Computed values

Compound; Space group; Theory; Result; measured
rhombohedral AcCrS₃; R3̄c; r2SCAN+rVV10; "D_calc 5.95 g/cm³; signed distance to the hull of all other phases (positive above) 51 meV/atom; crystal binding energy relative to isolated atoms 5.15 eV atom⁻¹"; -
BeSnB2O5; P21/c; DFT-r2SCAN; "D_calc 3.84 g/cm³; crystal binding energy relative to isolated atoms 6.12 eV atom⁻¹"; -
tetragonal HgCrO₄; I4₁/amd; r2SCAN+rVV10; "D_calc 6.58 g/cm³; crystal binding energy relative to isolated atoms 3.95 eV atom⁻¹"; HgCrO4 (monoclinic): density = 6.06 g/cm³ (298 K)
tetragonal LaFeN₂; I4̄2d; r2SCAN+rVV10; "D_calc 6.56 g/cm³; signed distance to the hull of all other phases (positive above) 238 meV/atom; crystal binding energy relative to isolated atoms 5.51 eV atom⁻¹"; -
LaBi2O4Cl; P4/mmm; DFT-r2SCAN; "D_calc 7.62 g/cm³; signed distance to the hull of all other phases (positive above) -38 meV/atom; crystal binding energy relative to isolated atoms 4.82 eV atom⁻¹"; -
Rb2KBi; P63/mmc; r2SCAN+rVV10; "D_calc 3.64 g/cm³; signed distance to the hull of all other phases (positive above) 1 meV/atom; crystal binding energy relative to isolated atoms 1.78 eV atom⁻¹"; -
cubic LiBeSb; F4̄3m; DFT-r2SCAN; "D_calc 4.17 g/cm³; signed distance to the hull of all other phases (positive above) 101 meV/atom; crystal binding energy relative to isolated atoms 2.88 eV atom⁻¹"; -
CaMg2Br6; P-31m; r2SCAN+rVV10; "D_calc 3.68 g/cm³; signed distance to the hull of all other phases (positive above) 12 meV/atom; crystal binding energy relative to isolated atoms 3.53 eV atom⁻¹"; -
RuBe2Ga; Fm-3m; DFT-r2SCAN; "D_calc 7.23 g/cm³; signed distance to the hull of all other phases (positive above) 296 meV/atom; crystal binding energy relative to isolated atoms 4.29 eV atom⁻¹; total density of states (TDOS) at EF 0.36 per eV per atom"; -
tetragonal Li₂SrGeS₄; I4̄2m; DFT-r2SCAN; "D_calc 2.98 g/cm³; signed distance to the hull of all other phases (positive above) -40 meV/atom; crystal binding energy relative to isolated atoms 4.02 eV atom⁻¹"; density = 3.027 g/cm³ (tetragonal, calculated from X-ray cell)
rhombohedral SnNb₂Se₄; R3̄m; r2SCAN+rVV10; "D_calc 6.47 g/cm³; signed distance to the hull of all other phases (positive above) 19 meV/atom; crystal binding energy relative to isolated atoms 4.85 eV atom⁻¹; total density of states (TDOS) at EF 0.61 per eV per atom"; -
rhombohedral AgAlS₂; R3̄m; DFT-r2SCAN; "D_calc 4.20 g/cm³; crystal binding energy relative to isolated atoms 3.95 eV atom⁻¹"; AgAlS2 (chalcopyrite, I-42d): density = 3.94 g/cm³